Calculated properties

clean Si(100)-p(2×2) with buckled dimers, band of the Si-Cl stretch of Cl bonded to Si (one mode per cell) at the reacting site after the step MoO2Cl2 → MoO2Cl* + Cl*, cell area 1.2 nm² / rev-vdW-DF2 (remark: the product may have lower forms) / mean length of the stretching bonds: 2.091 Å
α-cristobalite SiO<sub>2</sub>(101) with a single-silanol density of 4.9 nm⁻², band of the O-H stretch of weakly hydrogen-bonded OH bonded to Si (one mode per cell) at the reacting site before the step Hf-O-H* + ZnEt2 → Hf-O-ZnEt* + C2H6 (earlier: HfCl4 binds at O-H and loses Cl as HCl, then H2O replaces the grafted group's Cl with OH, releasing HCl (three times)), cell area 1.6 nm² / r2SCAN+rVV10 / mean length of the stretching bonds: 0.964 Å / Cartesian force constant between the bond's two atoms (along the bond): 49.1 eV/Å² / hydrogen-bond length from H to O: 2.57 Å
(0001) surface of β-Si<sub>3</sub>N<sub>4</sub> bearing 6.0 NH<sub>2</sub> and 6.0 NH per square nanometer, band of the symmetric N-H stretch of weakly hydrogen-bonded NH2 bonded to Si (one mode per cell) at the reacting site after the step N-H* + RuCp2 → N-Ru(C5H5)* + CpH, cell area 1.5 nm² / HSE06-D3(BJ) (remark: the product may have lower forms) / mean length of the stretching bonds: 1.009 Å
amorphous InGaZnO4 with 6.9 OH per nm², band of the Mo-O stretch of O bonded to Ga and Mo (mixed with the Ga-O stretch of O bonded to Ga and Mo; bend of OH bonded to two Zn; one mode per cell) at the reacting site before the step O-H* + O-MoO2Cl* → (O)2MoO2* + HCl (earlier: MoO2Cl2 binds at O-H and loses Cl as HCl), 1.2 nm² cell / rev-vdW-DF2 (remark: one small patch, and a learned potential made the glass) / mean length of the stretching bonds: 1.838 Å